Simulation summary

| formula | symmetry | case | theory | remark | density of electronic states g(E) within roughly 0.4 eV on either side of the Fermi level [states/eV per atom] |
|---|---|---|---|---|---|
| TaSn₂S₅Se | P3m1 | point defect I_S (site 4 of 5), 1 in 20 | PBE+D3(BJ) | - | 0.211 |
| oP10-chromium tetraboride | - | - | r2SCAN | - | 0.106 |
| Li₄RhH₄ | I4/m | - | PBE | - | 0.141 |
| Ag₂In₅ | C2/m | point defect V_In⁰ (site 3 of 3), 28-atom cell | PBEsol | - | 0.385 |
| Ti₆Pt₇Al₁₆ | Fm3̄m | point defect Sn_Al (12-fold site), 1 in 16 | PBE | - | 0.385 |
| ScInAlAs₃ | P3m1 | point defect Al_As⁰ (next to 3 In and 3 Sc), 24-atom cell | PBEsol | - | 0.348 |
| Ni2In3 | P-3m1 | neutral In vacancy (6-fold site), 30-atom cell | PBE | - | 0.403 |
| Ti4AlN5 | R-3m | O substituting for N (site 1 of 3), 20% O | r2SCAN | - | 0.329 |
| LaRh3B2 | P6/mmm | neutral La vacancy, 36-atom cell | r²SCAN+SOC | - | 0.390 |
| ScAgGe | P31m | point defect Scᵢ⁰, 27-atom cell | rev-vdW-DF2 | doubtful: a label or description may not fit the structure that was computed | 0.454 |
| C15 Au₂Na | - | point defect V_Na⁰, 24-atom cell | r2SCAN | - | 0.248 |
| Ba₂TaSnO₆ | P4/mmm | point defect In_Sn, 1 in 4 | PBE | - | 0.059 |
| C15b MgCu₄Sn | - | - | PW91 | - | 0.190 |
| MgPt₃N₃F₃ | Pm | - | PBE | - | 0.328 |
| TaPbS2 | P63/mmc | Bi substituting for Pb, 1 in 8 | LDA | - | 0.283 |
| Ti2CN | P4/mmm | - | r2SCAN | - | 0.286 |
| WHf₂ReSe₈ | Pmm2 | - | PBE | - | 0.425 |
| α-titanium | - | - | r2SCAN | - | 1.068 |
| ordered Hf₀.₅Zr₀.₅S₁.₅Te₀.₅ | P3m1 | - | rev-vdW-DF2 | - | 0.211 |
| Sc₄Ir₇Si₆ | Im3̄m | - | optB88-vdW | - | 0.437 |
| IrPd₂Ni₃Si₃ | Amm2 | - | LDA | - | 0.395 |
| PtNi₂Cu₂Al₅ | P3m1 | point defect Niᵢ⁰, 30-atom cell | PBE | - | 0.327 |
| ordered TiSnS₂.₅Te₁.₅ | Pm | - | LDA+SOC | doubtful: the average over energy may be far from the value at the Fermi level itself, and can even change the other way | 0.389 |
| cubic Laves phase ScNi₂ | - | point defect Cu_Ni, 25% Cu | revTPSS | - | 0.644 |